When Ag on Ga's site in wurtzite GaN (space group P63mc) (net spin 1 μB at charge -1 and 0 μB at charge -2, in a metastable form at charge -1) is calculated with HSE06 (remark: such energies were too low in their lab check), the vertical emission energy if radiative (electron capture at charge -1) is 0.88 eV, the vertical photoionization energy (electron release from charge -2) is 1.79 eV, the vertical emission energy if radiative (hole capture at charge -2) is 1.42 eV and the vertical photoionization energy (hole release from charge -1) is 2.33 eV.
We ran HSE06 on interstitial H next to interstitial N in monoclinic HfO2 (space group P21/c) (net spin 1 μB at charge +1 and 0 μB at charge 0, in a metastable form at charge +1) (remark: one charge is never the lowest (negative U); such energies were too low in their lab check) and found that its vertical emission energy if radiative (electron capture at charge +1) is 2.53 eV and its vertical photoionization energy (electron release from charge 0) is 5.70 eV.
We ran r2SCAN on a Re-for-Si substitution (ReSi) in 4H-silicon carbide (space group No. 186) (on the quasi-cubic site of Si, net spin 1 μB at charge +2 and 2 μB at charge +1) (remark: one charge would lose its carrier to a band; such energies were too low in their lab check) and found that its vertical emission energy if radiative (electron capture at charge +2) is 2.35 eV and its vertical photoionization energy (hole release from charge +2) is 0.25 eV.
When interstitial Ir in diamond cubic Si (space group Fd-3m) (net spin 1 μB at charge 0 and 0 μB at charge -1) is calculated with HSE06 (remark: such energies were too low in their lab check), the vertical emission energy if radiative (electron capture at charge 0) is 0.31 eV, the vertical photoionization energy (electron release from charge -1) is 0.70 eV, the vertical emission energy if radiative (hole capture at charge -1) is 0.44 eV and the vertical photoionization energy (hole release from charge 0) is 0.83 eV.
When a Pt interstitial defect (Ptᵢ) in low quartz (silica) (net spin 0 μB at charge +2 and 1 μB at charge +1) is calculated with r2SCAN (remark: a lower electronic state was found; such energies were too low in their lab check), the vertical emission energy if radiative (electron capture at charge +2) is 3.83 eV and the vertical photoionization energy (hole release from charge +2) is 2.77 eV.
We ran DD-r2SCAN on a Mg-for-Si substitution (MgSi) in beta-silicon nitride (net spin 2 μB at charge 0 and 1 μB at charge -1) (remark: such values missed their lab check) and found that its vertical emission energy if radiative (electron capture at charge 0) is 4.90 eV and its vertical photoionization energy (hole release from charge 0) is 2.05 eV.
We ran HISS on a Ge–vacancy defect pair (GeC–VC) in carbon (C) (space group No. 227) (net spin 1 μB at charge +1 and 2 μB at charge 0) (remark: such values missed their lab check) and found that its vertical emission energy if radiative (electron capture at charge +1) is 5.56 eV, its vertical photoionization energy (electron release from charge 0) is 5.71 eV, its vertical emission energy if radiative (hole capture at charge 0) is 0.31 eV and its vertical photoionization energy (hole release from charge +1) is 0.46 eV.
We ran r2SCAN on a Sn-for-Zn substitution (SnZn) in sphalerite (zinc sulfide) (net spin 1 μB at charge +1 and 0 μB at charge 0) (remark: such energies were too low in their lab check) and found that its vertical emission energy if radiative (electron capture at charge +1) is 0.80 eV, its vertical photoionization energy (electron release from charge 0) is 1.85 eV, its vertical emission energy if radiative (hole capture at charge 0) is 0.86 eV and its vertical photoionization energy (hole release from charge +1) is 1.91 eV.
We ran DD-r2SCAN on an O monovacancy (VO) in monoclinic zirconia (space group No. 14) (on the O site with 3 Zr neighbours at a mean 2.09 Å, net spin 1 μB at charge +1 and 0 μB at charge 0, in a metastable form at charge 0) (remark: such values missed their lab check) and found that its vertical emission energy if radiative (electron capture at charge +1) is 0.57 eV and its vertical photoionization energy (electron release from charge 0) is 2.40 eV.
When W on In's site next to interstitial H in InGaZnO4 (space group P2/m) (with its cations ordered, on the In site with 6 O neighbours at a mean 2.19 Å, net spin 1 μB at charge +3 and 2 μB at charge +2) is calculated with HISS (remark: the pair isn't bound at some charges; such values missed their lab check), the vertical emission energy if radiative (electron capture at charge +3) is 0.19 eV, the vertical photoionization energy (electron release from charge +2) is 2.22 eV, the vertical emission energy if radiative (hole capture at charge +2) is 1.82 eV and the vertical photoionization energy (hole release from charge +3) is 3.85 eV.
When As on O's site in beta-Ga2O3 (space group C2/m) (on the O site with 3 Ga neighbours at a mean 1.91 Å, net spin 0 μB at charge +1 and 1 μB at charge 0, in a metastable form at charge +1) is calculated with HSE06 (remark: a lower electronic state was found; one charge is never the lowest (negative U); the host also self-traps holes; such energies were too low in their lab check), the vertical emission energy if radiative (hole capture at charge 0) is 1.18 eV.